First-principles data

According to r2SCAN, an interstitial H atom (H_i) in La2Ni7 (space group R-3m) has a binding energy E_b of one inserted H atom of 0.33 eV, a V(host + one H atom) − V(host) of 3.9 Å^3 and a H-induced change in net cell magnetic moment (one atom added) of -0.41 μB.

According to r2SCAN, an interstitial H atom (H_i) in La2Ni2Zn (space group Immm) has a binding energy E_b of one inserted H atom of 0.72 eV, a V(host + one H atom) − V(host) of 4.2 Å^3 and a H-induced change in net cell magnetic moment (one atom added) of 0.00 μB.

At the r2SCAN level, an interstitial H atom (H_i) in Sc2ZnN (space group Cmcm) shows a binding energy E_b of one inserted H atom of 0.79 eV, a V(host + one H atom) − V(host) of 1.7 Å^3 and a H-induced change in net cell magnetic moment (one atom added) of 0.00 μB.

According to r2SCAN, an interstitial H atom (H_i) in SmPdSn (space group Pnma) (remark: 4f moments left out) has a binding energy E_b of one inserted H atom of 0.24 eV, a V(host + one H atom) − V(host) of 0.5 Å^3 and a H-induced change in net cell magnetic moment (one atom added) of 0.00 μB.

At the r2SCAN level, an interstitial H atom (H_i) in lutetium pyrogermanate (space group C2/m) shows a binding energy E_b of one inserted H atom of -1.87 eV, a V(host + one H atom) − V(host) of 0.8 Å^3 and a H-induced change in net cell magnetic moment (one atom added) of 1 μB.

At the r2SCAN level, an interstitial H atom (H_i) in α-diniobium carbide (space group Pnma) shows a binding energy E_b of one inserted H atom of 0.72 eV, a V(host + one H atom) − V(host) of 1.7 Å^3 and a H-induced change in net cell magnetic moment (one atom added) of 0.00 μB.

According to r2SCAN, an interstitial H atom (H_i) in HfTaN2 (space group Pbcm) has a binding energy E_b of one inserted H atom of -0.53 eV, a V(host + one H atom) − V(host) of 2.6 Å^3 and a H-induced change in net cell magnetic moment (one atom added) of 0.00 μB.

According to r2SCAN, an interstitial H atom (H_i) in Bi10Te3 (space group R-3m) has a binding energy E_b of one inserted H atom of -1.09 eV, a V(host + one H atom) − V(host) of 2.8 Å^3 and a H-induced change in net cell magnetic moment (one atom added) of 0.00 μB.

At the r2SCAN level, an interstitial H atom (H_i) in YNi4As2 (space group P4_2/mnm) shows a binding energy E_b of one inserted H atom of 0.02 eV, a V(host + one H atom) − V(host) of 3.8 Å^3 and a H-induced change in net cell magnetic moment (one atom added) of 0.00 μB.

At the r2SCAN level, interstitial H in Nb2Mo2AlC3 (space group P63/mmc) shows a binding energy E_b of one inserted H atom of -0.46 eV, a V(host + one H atom) − V(host) of 2.7 Å^3 and a H-induced change in net cell magnetic moment (one atom added) of 0.00 μB.

At the r2SCAN level, an interstitial H atom (H_i) in Nb3AlC2 (space group P6_3/mmc) shows a binding energy E_b of one inserted H atom of -0.29 eV, a V(host + one H atom) − V(host) of 0.6 Å^3 and a H-induced change in net cell magnetic moment (one atom added) of 0.00 μB.

According to r2SCAN, an interstitial H atom (H_i) in ζ-Fe2N-type ditungsten carbide has a binding energy E_b of one inserted H atom of -0.69 eV, a V(host + one H atom) − V(host) of 1.3 Å^3 and a H-induced change in net cell magnetic moment (one atom added) of 0.00 μB.

At the r2SCAN level, an interstitial H atom (H_i) in Pd5Bi2 (space group C2/m) shows a binding energy E_b of one inserted H atom of -0.17 eV, a V(host + one H atom) − V(host) of 3.7 Å^3 and a H-induced change in net cell magnetic moment (one atom added) of 0.00 μB.

At the r2SCAN level, an interstitial H atom (H_i) in Co4Al5Si (space group P3m1) shows a binding energy E_b of one inserted H atom of 0.12 eV, a V(host + one H atom) − V(host) of 1.6 Å^3 and a H-induced change in net cell magnetic moment (one atom added) of -1.14 μB.

According to r2SCAN, an interstitial H atom (H_i) in HgZn2O3 (space group Fdd2) has a binding energy E_b of one inserted H atom of 0.66 eV, a V(host + one H atom) − V(host) of 6.9 Å^3 and a H-induced change in net cell magnetic moment (one atom added) of 0.00 μB.

At the r2SCAN+rVV10 level, an interstitial H atom (H_i) in Cd5Te4Se (space group P3m1) (remark: may include the filling of a band) shows a binding energy E_b of one inserted H atom of -1.73 eV.